With r2SCAN, we obtain for orthorhombic Bi4S2SeTe3 [Imm2] an E_f of -0.05 eV per atom.